N on Si's site with added H near the interface of nitrided SiO2 on 4H-SiC(11-20), interface 1, depth 2.3 Å on the 4H-SiC side; HISS (remark: one site in one model; includes a wider rearrangement of the stack; the passivant doesn't stay bonded at the defect; not checked against measurements); defect passivation energy (products minus reactants) for a molecular H₂ reservoir, with E_F midway between the VBM and CBM of 4H-SiC: -0.91 eV
amorphous SiO₂ slab bearing 4.1 OH per square nanometer of surface, loss peak (mostly the O-H stretch of hydrogen-bonded OH bonded to Si) in the infrared difference spectrum (after less before, reacting groups only, field normal to the surface, 20 cm-1 line width) of the step O-H* + O-HfBr3* → (O)2HfBr2* + HBr (earlier: HfBr4 binds at O-H and loses Br as HBr), 1.5 nm² per periodic cell; r2SCAN+rVV10 (remark: such values missed their lab check in r2SCAN+rVV10; one small patch, and a learned potential made the glass; the product may have lower forms); harmonic normal-mode frequency: 3518 cm-1
Ti2N in P42/mnm, P trapped at a vacancy of N, P next to 6 Ti; r²SCAN; P vibrational energy ħω (lowest of three modes, frozen host lattice): 49 meV; second-lowest of the three local vibrational mode energies of P (host atoms fixed): 60 meV; highest P vibrational frequency ħω in the rigid-lattice approximation: 62 meV
non-crystalline In-Ga oxide of metal composition In:Ga = 2:1, O atom (bonded to 1 In and 2 Ga; to 1 In and 3 Ga without the defect; 3.92 Å from the defect) at an O vacancy with one H 2.6 Å away (charge -1; as H on metal; the missing O was bonded to 2 In and 1 Ga; the metals nearest to the vacant site are In at 1.4 Å, In at 1.9 Å, Ga at 2.2 Å, In at 3.4 Å and In at 3.4 Å); HSE06 on r2SCAN geometries (remark: such values missed their lab check; a learned potential made the glass; metals trap two of the electrons, and in HSE06 such forms are almost never as stable as charge +1; the sign means little, as η is near 1); C_Q (e²qQ/h) of ¹⁷O: -3.30 MHz
surface reaction SiH₃CH₃* → CH₃* + SiH₃* on the (011) face of MnP-type RhSi (lattice axes ordered b < a < c) with Si termination and 12.6 preadsorbed Si per nm², slab cell with a surface area of 1.58 nm²; r2SCAN+rVV10//rev-vdW-DF2 (remark: the same calculation in rev-vdW-DF2 missed its lab check on clean surfaces' barriers; the search may have missed a lower arrangement of the layer); activation barrier relative to the adsorbed reactant: 1.66 eV; reverse barrier referenced to the products adsorbed separately: 2.64 eV; TS energy vs. gas-phase reactant: 1.32 eV
4H-SiC in P63mc, Ga on Si's site next to Mg on Si's site, 4H polytype, charge 0, spin 3/2, on the hexagonal site of Si and the quasi-cubic site of Si, about Cs symmetry, nucleus: Si with 4 C at 1.86 to 1.88 Å, 3.89 Å from the atom with the most spin, mean of 2 alike; PBEsol on HSE06 geometries; site spin magnetisation (Voronoi-cell integration): 0.012 electrons
CH₂CHNCH₂/NiAl(100) (Al-terminated); rev-vdW-DF2; change in zero-point vibrational energy (ZPVE) upon adsorption: 0.06 eV; net adsorbate charge (Bader partitioning of the electron density): -1.62 e; work function change upon adsorption at one adsorbate per 1.0 nm²: -0.35 eV; upper end of the adsorbate's harmonic vibrational spectrum: 3045 cm-1
monoclinic hafnium(IV) oxide, W_Hf-Hᵢ complex, charge -1, spin 1, about C1 symmetry, nucleus: H with 1 W at 1.64 Å, part of the defect, 1.64 Å from the atom with the most spin; DD-PBE0 on HSE06 geometries; isotropic component of the ¹H hyperfine tensor: -43.4 MHz; ¹H dipolar hyperfine coupling T (A∥ = a_iso + 2T): 10.9 MHz; site spin magnetisation (Voronoi-cell integration): 0.074 electrons
non-crystalline In-Zn oxide of metal composition In:Zn = 1:1, O atom (bonded to 3 In and 1 Zn; 2.90 Å from the defect) at interstitial H (charge +1; as a hydroxyl; nearest metals Zn at 2.5 Å, Zn at 2.5 Å, Zn at 2.5 Å, In at 2.7 Å and In at 2.8 Å); r²SCAN (remark: such values missed their lab check; a learned potential made the glass; includes a lasting rearrangement of the glass); C_Q (e²qQ/h) of ¹⁷O: -3.04 MHz; asymmetry parameter of the nuclear quadrupole interaction: 0.54
(011̄2) surface of α-AlF₃ at its hexacoordinate site, ligand transfer F* + SiBr4 → Br* + SiFBr3, which hands Br to a top Al atom (originally bonded to 6 F), 1.92 nm² slab cell; HSE06-D3(BJ)//r2SCAN+rVV10 (remark: r2SCAN+rVV10 missed its lab check on barriers; a more strongly bound state lies off this path; the saddle may be that of another motion); max_(i<j) (E_j − E_i) along the reaction path, including desorption: 0.60 eV
trimolybdenum silicide in Pm3̄n, indium diffusing by the vacancy mechanism, on the Mo sublattice, in a pair with one Mo vacancy; RPBE on r2SCAN geometries (remark: not checked against measurements; an upper bound; activation energies built on it missed their lab check); migration barrier in all three dimensions: 3.26 eV; energy of the highest solute–vacancy exchange transition state above the lowest-energy solute–vacancy pair: 2.97 eV
Si_Hf point defect close to the interface of amorphous HfO₂ on amorphous InGaZn₄O₇, layer: amorphous HfO₂, distance from interface 1: 1.2 Å, bonded atoms: 5 O; HSE06 (remark: one site in one model; shallow levels aren't counted; includes a wider rearrangement of the stack); lowest-formation-energy charge state across the whole amorphous InGaZn₄O₇ band gap: 0.00 e
Pt at a Σ = 13 (431)[1̄11] symmetric tilt GB in body-centred cubic Mo, Γ = 1/1.01 atoms/nm²; RPBE (remark: only its sign in r2SCAN was checked against measurements); Rice-Wang change in work of separation per solute atom, solute at its most stable site on either fracture surface (negative if embrittling): -0.62 eV
a-In–Ga–Zn–O with cation ratio In:Ga:Zn = 2:1:3, In atom (neighbours O at 2.12, 2.17, 2.17, 2.23, 2.32 and 2.53 Å; nearest metal In at 3.26 Å; 5.07 Å from the defect) at an O vacancy holding one H (charge 0; as H on metal; the missing O was bonded to 1 In and 2 Zn; nearest metals Zn at 1.9 Å, In at 2.2 Å, Zn at 2.2 Å, In at 2.8 Å and Zn at 3.1 Å); LAK on r2SCAN geometries (remark: not checked against measurements; a learned potential made the glass; it may ionize in a larger cell; the isotropic part lacks core polarization; this form is never the stable one in HSE06); isotropic hyperfine constant A_iso of ¹¹⁵In: 61.0 MHz; weakest principal hyperfine coupling to the indium-115 nucleus: 60.0 MHz; second-strongest principal hyperfine coupling to the indium-115 nucleus: 60.0 MHz; ¹¹⁵In HFCC (largest-magnitude principal component): 62.0 MHz
c-boron nitride, S_N-Hᵢ complex, charge +1, spin 1/2, about Cs symmetry, nucleus: S with 4 B at 1.72 to 1.80 Å, part of the defect, 1.72 Å from the atom with the most spin; HSE06 (remark: this charge is never the stable one); e²Qq/h of ³³S: -3.40 MHz; nuclear quadrupole coupling asymmetry η: 0.04; site spin magnetisation (Voronoi-cell integration): 0.035 electrons; l = 0 projected spin population in the atom's PAW sphere: -0.003 electrons; atomic p spin population ρ_p (PAW sphere): -0.015 electrons; d-orbital spin population in the atom's PAW sphere: 0.044 electrons
P_Se in freestanding 1L WSe₂ (2H phase, biaxial strain ε = −2%); HSE06 (remark: depends on the cell's size; not checked against measurements); formation energy when neutral (from black P and solid Se): 1.59 eV